First-principles data

We ran DFT-r2SCAN on monoclinic SnPbGe4S2Te4 (Cm) (+1.5% biaxial strain in the (001) plane) and found that its theoretical direct band gap is 0.822 eV.